GGA-PBEsol predicts that Ga at the Al position (GaAl) in HfRhPtAl [I-4m2, tetragonal] (substituted fraction x = 1/8) has a substitutional energy of 0.34 eV.
r2SCAN meta-GGA gives Se at the Te position (SeTe) (6-fold site) in Nb3Te4 [P63/m, hexagonal] (substituted fraction x = 1/16) a substitutional energy of -0.75 eV.
OFR2 predicts that C at the N position (CN) (next to 3 Hf and 3 Sc) in Sc2HfN3 [P-3m1, trigonal] (substituted fraction x = 1/12) (remark: doubtful: it includes the strain energy of another functional's geometry) has a substitutional energy of 2.16 eV.
r²SCAN+rVV10 predicts that Sb substituting for Bi (3-fold site) in CaBi2TiO6 [R3] (1 in 6) (remark: doubtful: it includes the strain energy of another functional's geometry) has a substitutional energy of 0.15 eV.
r2SCAN meta-GGA gives Mg at the Sc position (MgSc) (site 1 of 3) in Sc3ZrGe2C2 [P3m1, trigonal] (substituted fraction x = 1/12) (remark: doubtful) a substitutional energy of 2.11 eV.
HSE06 hybrid DFT predicts that Se at the O position (SeO) (5-fold site) in Mg6ZrO8 [Fm-3m, cubic] (substituted fraction x = 1/32) has a substitutional energy of 4.70 eV.
HSE06 hybrid DFT predicts that Sn at the Bi position (SnBi) in K4Na2AsBi [P-6m2, hexagonal] (substituted fraction x = 1/4) (remark: doubtful: it includes the strain energy of another functional's geometry) has a substitutional energy of 1.62 eV.
HSE06 hybrid DFT predicts that Cl at the S position (ClS) in CsYbS2 [P63/mmc, hexagonal] (substituted fraction x = 1/16) has a substitutional energy of -2.42 eV.
DFT-LDA predicts that As at the Se position (AsSe) (next to 3 Sb) in ordered GeSb2Se1.5Te2.5 [Cm, monoclinic] (substituted fraction x = 1/9) (remark: doubtful: it includes the strain energy of another functional's geometry) has a substitutional energy of 0.42 eV.
PET-OMAD-S (machine-learned potential) gives Ge at the Si position (GeSi) (8-fold site) in Sc2Pt4AlSi3 [P-4m2, tetragonal] (substituted fraction x = 1/12) a substitutional energy of 0.51 eV.
r2SCAN meta-GGA predicts that Ag at the Sn position (AgSn) (6-fold site) in Sn3As2Se6 [P-3, trigonal] (substituted fraction x = 1/9) has a substitutional energy of 0.34 eV.
PET-OMat-S (machine-learned potential) predicts that Pb at the Mg position (PbMg) in CaMg2Pd9 [P4/mmm, tetragonal] (substituted fraction x = 1/4) has a substitutional energy of 0.80 eV.
GGA-PBEsol predicts that Ni substituting for Co in ScFeCo2C [P4/mmm] (1 in 12) has a substitutional energy of 0.05 eV.
GGA-PBEsol gives Pt substituting for Pd in PdAu3Ag5Sn3 [P3m1] (1 in 4) a substitutional energy of 0.23 eV.
GGA-PBEsol gives Nb at the Zr position (NbZr) in Zr4AuAs [P4/mcc, tetragonal] (substituted fraction x = 1/16) a substitutional energy of 0.72 eV.
GGA-PBEsol gives N at the O position (NO) (site 2 of 3) in TeO2 (tellurium dioxide) [Ima2, orthorhombic] (substituted fraction x = 1/32) a substitutional energy of 4.20 eV.
MACE-MPA-0 (machine-learned potential) gives Br at the I position (BrI) (site 2 of 2) in Rb2InBiI6 [R3, rhombohedral] (substituted fraction x = 1/24) a substitutional energy of -0.45 eV.
HSE06 hybrid DFT predicts that Ge at the In position (GeIn) in Ni6In2N [Fm-3m, cubic] (substituted fraction x = 1/8) has a substitutional energy of 0.01 eV.
r²SCAN+SOC gives N at the C position (NC) in Sc4CSn2 [I4/mmm, tetragonal] (substituted fraction x = 1/5) (remark: doubtful: it includes the strain energy of another functional's geometry) a substitutional energy of -1.98 eV.
r2SCAN meta-GGA predicts that Ag at the Cu position (AgCu) in Ba4Mg2RhCu [P-6m2, hexagonal] (substituted fraction x = 1/4) has a substitutional energy of -0.53 eV.
HSE06 hybrid DFT predicts that Li substituting for Sn in Ti3Sn [Pm-3m] (1 in 8) has a substitutional energy of 2.65 eV.
GGA-PBEsol predicts that Sn at the In position (SnIn) (site 2 of 2) in Sc12ZrIn3 [P4/mmm, tetragonal] (substituted fraction x = 1/6) has a substitutional energy of -0.65 eV.
r2SCAN meta-GGA gives Br at the S position (BrS) in HgFeC4N4S4 [I-4, tetragonal] (substituted fraction x = 1/8) (remark: doubtful: it includes the strain energy of another functional's geometry) a substitutional energy of 1.66 eV.
HSE06 hybrid DFT predicts that Hf at the Y position (HfY) in YSc2Al [P4/mmm, tetragonal] (substituted fraction x = 1/8) has a substitutional energy of 0.12 eV.
r2SCAN meta-GGA predicts that S substituting for Se (next to 4 Rh) in MnRh5Se8 [I-4m2] (1 in 16) (remark: doubtful) has a substitutional energy of -0.12 eV.
HSE06 hybrid DFT predicts that Sb at the Ge position (SbGe) in La3GeS2 [P-3m1, trigonal] (substituted fraction x = 1/4) has a substitutional energy of -0.93 eV.
HSE06 hybrid DFT predicts that Bi substituting for Sb (site 2 of 4) in Al8As3Sb5 [Pm] (1 in 20) has a substitutional energy of 0.58 eV.
MACE-MPA-0 (machine-learned potential) predicts that Br at the Se position (BrSe) in a sheet of ordered W0.5Mo0.5S1.5Se0.5 (substituted fraction x = 1/6) has a substitutional energy of 0.52 eV.
rVV10 gives P substituting for Sb (next to 3 Se and 3 Te) in Sb2Se2Te [R3m] (1 in 14) a substitutional energy of 0.79 eV.
DFT-LDA predicts that Te at the Sb position (TeSb) (site 3 of 3) in Ga3PSb2 [Pmm2, orthorhombic] (substituted fraction x = 1/8) (remark: doubtful: it includes the strain energy of another functional's geometry) has a substitutional energy of 0.14 eV.
r2SCAN meta-GGA gives Nb at the Mo position (NbMo) (site 1 of 3) in TaW3Mo3N7 [Cm, monoclinic] (substituted fraction x = 1/9) a substitutional energy of -1.96 eV.
r²SCAN+rVV10 predicts that Bi at the Ti position (BiTi) in TiSe2O6 [R3, rhombohedral] (substituted fraction x = 1/4) (remark: doubtful: it includes the strain energy of another functional's geometry) has a substitutional energy of 6.64 eV.